First-principles data

Formula  Case  Method  Remark  Result
amorphous In-Ga-Zn oxide (In:Ga:Zn = 4:2:3)  O atom (bonded to 3 In at 2.07 to 2.14 Å), defect-free, quenched sample 3  r²SCAN  such values missed their lab check; a learned potential made the glass  nuclear quadrupole coupling constant C_Q of ¹⁷O 3.39 MHz; electric field gradient asymmetry parameter 0.82
layered hexagonal (held flat) GaN with La on 16.7% of the cation sites  clamped to the wurtzite phase's (0001) plane at +1% biaxial strain, one quasi-random Ga40La8N48 cell  r2SCAN+rVV10  -  cell volume divided by the number of cation sites 25.84 Å3; c/a axial ratio 1.593; average in-plane stress (positive = tensile, negative = compressive) -5.8 GPa